First-principles data

| formula | space group | case | theory | relaxation volume difference ΔΩ_rel (pair minus sum of isolated defects) [Å3] | maximum host-atom displacement [angstrom] | q_Bader(Cl) [e] | d_min(Cl-Cu) [angstrom] | offset Δr(Cl) from the lattice site [angstrom] | q_Bader(F) [e] |
|---|---|---|---|---|---|---|---|---|---|
| copper | Fm-3m | substitutional Cl-F pair (both on Cu sites), 108-site supercell, 2.67 Å apart, on lattice sites 2.53 Å apart, sharing no host neighbours | r2SCAN | 0.2 | 0.15 | -0.57 | 2.43 | 0.47 | -0.76 |